Simulation summary

* tetragonal Al3V (No. 139), pair made of an Al vacancy and a C interstitial (Vac_Al–C_i), vacancy on the 4d Al site, D022 structure: RPBE (remark: not checked against measurements) ΔEf relative to the most stable C site (Al-rich limit set by E_f = 0 for a native defect) 1.52 eV, ΔEf relative to the most stable C site (V-rich limit set by E_f = 0 for a native defect) 0.83 eV, defect formation energy relative to the lowest-energy C site, with chemical potentials halfway between their extremes 1.18 eV
* Al5Mo (R-3c), interstitial C next to a vacancy of Al, vacancy on the 18e Al site, in a hole beside the vacant site: r²SCAN (remark: not checked against measurements) ΔEf relative to the most stable C site (Al-rich limit set by E_f = 0 for a native defect) 1.27 eV, ΔEf relative to the most stable C site (Mo-rich limit set by E_f = 0 for a native defect) 0.55 eV, defect formation energy relative to the lowest-energy C site, with chemical potentials halfway between their extremes 0.82 eV
* tetragonal Al3Ti (No. 139), pair made of a Ti vacancy and a C interstitial (V_Ti–C_i), D022 structure: RPBE (remark: not checked against measurements; probably only metastable against splitting into two defects) ΔEf relative to the most stable C site (Al-rich limit set by E_f = 0 for a native defect) 0.83 eV, ΔEf relative to the most stable C site (Ti-rich limit set by E_f = 0 for a native defect) 2.63 eV, defect formation energy relative to the lowest-energy C site, with chemical potentials halfway between their extremes 1.73 eV
* monoclinic Al8Mo3 (No. 12), pair made of an Al vacancy and a C interstitial (V_Al–C_i), vacancy on the 4i Al site whose nearest neighbor is Mo at 2.55 Å, cell with β = 101°: RPBE (remark: not checked against measurements) ΔEf relative to the most stable C site (Al-rich limit set by E_f = 0 for a native defect) 0.94 eV, ΔEf relative to the most stable C site (Mo-rich limit set by E_f = 0 for a native defect) 0.05 eV, defect formation energy relative to the lowest-energy C site, with chemical potentials halfway between their extremes 0.50 eV